## am-InGaZnO4, O atom (bonded to 1 Ga and 2 Zn; 2.55 Å from the defect) at interstitial H (charge -1; as H on metal; nearest metals In at 1.9 Å, Ga at 2.0 Å, Zn at 2.6 Å, Ga at 3.1 Å and Zn at 3.4 Å)
r²SCAN results
remark: not checked against measurements; a learned potential made the glass; usually not the lowest form at this charge; without the cell's charged background, about 0.2 eV higher per unit of positive charge; with the core hole its sign may differ
initial-state O 1s binding-energy shift (relative to its element's mean in the defect-free film): -0.64 eV
initial-state O 1s binding-energy shift (relative to the same atom without the defect): 0.10 eV

## the reaction CH2OH* → HCHO* + H* on Mo/N-terminated β-Mo2N(001)
harmonic transition-state theory on RPBE//rev-vdW-DF2 results
log10 of the backward rate constant in s⁻¹ (300 °C, per site at unit coverages): 1.1

## H loss from cyclo[CCCH2CH2CCHCHCH2]* to the surface, giving cyclo[CCCH2CHCCHCHCH2]* + H*, on Rh(211)
rev-vdW-DF2 results
remark: this method missed its lab check
activation barrier from the adsorbed reactant: 0.61 eV

## film of SiO2 on (110) Si0.75Ge0.25 fully strained to Si, Si atom (bonded to 4 O at 1.61 to 1.63 Å; 3.2 Å from the defect's centre; 2.4 Å into the amorphous SiO2 from the interface) at interstitial H (charge -1; at the interface) in a stack
PBEsol ΔSCF on HSE06 geometries results
remark: atoms' shifts narrowly missed their lab check; one small model of the interface; the frozen core made Si's shifts 12% too large in test molecules
core-level Si 2p binding-energy shift (relative to the same atom without the defect): -0.42 eV
initial-state part of the Si 2p shift (relative to the same atom without the defect): -0.41 eV
final-state (screening) part of the Si 2p shift (relative to the same atom without the defect): -0.01 eV